First-principles data

Calculations on MgCdF4 [I41md] with optB86b-vdW (remark: doubtful) yield a direction-averaged hole mass m_h (harmonic mean) of 2.481 m0.
With rSCAN, we obtain for RaSrSTe [R3m] a direction-averaged hole mass m_h (harmonic mean) of 0.523 m0.